First-principles data

| compound | space group | case | theory | remark | result |
|---|---|---|---|---|---|
| magnesium methanide | Fm$\bar{3}$m, No. 225 | Pb substituting for Mg ($\mathrm{Pb_{Mg}}$), 1 in 32 | N12 | doubtful | net spin moment of the cell 0.223 μB; largest spin moment on one atom 0.031 μB |
| Mn4AlC2As | P-6m2 | N substituting for C, 1 in 8 | HSE06 hybrid DFT | - | net spin moment of the cell 41.38 μB; largest spin moment on one atom 3.063 μB |
| Sb$_4$S$_3$SeTe$_2$ | R3m, No. 160 | I substituting for S ($\mathrm{I_{S}}$) (site 2 of 3), 16.7% I | r²SCAN+D3(BJ) | doubtful | net spin moment of the cell 0.389 μB; largest spin moment on one atom 0.084 μB |
| silver indium ditelluride | I$\bar{4}$2d, No. 122 | Mo substituting for Ag ($\mathrm{Mo_{Ag}}$), 25% Mo | HSE06+SOC | doubtful: the moment doesn't fit the electron count, so bands are partly filled on this k-mesh | net spin moment of the cell 1.567 μB; largest spin moment on one atom 1.302 μB; largest orbital moment on one atom, in size 0.028 μB |